Calculated properties

DFT-r2SCAN predicts that RbKCu2H4 (C2, monoclinic) has a volume of 16.6 Å³/atom.